compound & space group & case & method & remark & surface energy [J/m2] \\
\hline
Zn2FeCr3O8 & R-3m & (0001) surface & r2SCAN & may be polar & 1.82 \\
Mg2IrCu3 & R-3m & (11-20) surface & r2SCAN & - & 1.63 \\